First-principles data

Crystal & Space group & Method & Theoretical direct gap E$_{g}$,dir [eV] \\
\hline
CuPt-ordered Ga$_{0.5}$Al$_{0.5}$As & R3m, No. 160 & HSE06@PBE & 1.627 \\